{"compound": "Ti3RuZn2 intermetallic", "space_group": "P4/mmm", "system": "uniaxially strained by +3% along [001]", "method": "r2SCAN+rVV10", "calculated band gap [eV]": 0.00}
{"compound": "BaCu2SnGe", "space_group": "I4mm", "system": "+2.4% biaxial strain in the (001) plane", "method": "r²SCAN", "near-Fermi-level density of states (DOS, window half-width ≈ 0.2 eV) [states/eV per atom]": 0.410, "strain energy per atom [meV per atom]": 8.759, "average in-plane normal stress (+ tensile, − compressive) [GPa]": 2.559}
{"compound": "Zn2Si2SbPAs2", "space_group": "C2", "method": "r²SCAN", "effective mass of electrons [m₀]": 0.20}
{"compound": "C13H11Br2N2Sb", "space_group": "Cm", "method": "GGA-PBEsol", "lowest optical-branch frequency at the BZ center (negative for an imaginary mode) [cm⁻¹]": 35.52, "average electronic part of the relative permittivity": 3.352, "orientationally averaged refractive index in the long-wavelength limit": 1.831}
{"compound": "Hf4TiN4 (hafnium titanium nitride)", "space_group": "I4/m", "method": "GGA-PBEsol", "near-Fermi-level density of states (DOS, window half-width ≈ 0.2 eV) [states/eV per atom]": 0.464}
{"compound": "K2Ag2TiSe4 (potassium silver titanium selenide)", "space_group": "C222", "method": "r²SCAN", "50th-percentile optical transition energy [eV]": 4.756}
{"compound": "Ti5CrN6 (titanium chromium nitride)", "space_group": "C2/m", "method": "HSE", "remark": "not the ground state", "calculated band gap [eV]": 0.00}
{"compound": "Sr3WO6 (strontium tungsten oxide)", "space_group": "C2/m", "system": "(010)-plane biaxial strain: -1%", "method": "r²SCAN", "direction-averaged hole mass m_h (harmonic mean) [m₀]": 2.734, "strain energy per atom [meV per atom]": 2.340, "average in-plane normal stress (+ tensile, − compressive) [GPa]": -2.328}